{"formula": "antifluorite Na2S", "sg": "Fm-3m", "xc": "DFT (r2SCAN)", "remark": "doubtful", "harmonic average of the effective mass of holes over crystal directions [mₑ]": 1.103}
{"formula": "tetragonal potassium tetrabromopalladate(II)", "sg": "P4/mmm", "case": "+3% uniaxial deformation along [001], cell otherwise fixed", "xc": "DFT (LDA)", "electron effective mass m* [mₑ]": 0.64}